Formula	Space group	Method	Calculated E<sub>gap</sub> [eV]
PdBaO<sub>3</sub>	P6<sub>3</sub>mc, No. 186	HSE	3.30
Pb6SeSTe4	C2/m	HSE	1.02